DFT results

Ru (0001), bare, reaction Hf(NMe2)4 → C8H23HfN4* + H* (by C-H scission; Hf(NMe2)4 = tetrakis(dimethylamido)hafnium) at a full inhibitor layer of pentanenitrile (bound by BuCN → C5H8N* + ½ H2; 2.5 per nm²), cell footprint 1.57 nm² by r2SCAN+rVV10 → dTS(C–H), reacting atoms 1.64 Å, dTS(H–Ru), reacting atoms 1.69 Å, dTS(C–Ru), reacting atoms 2.42 Å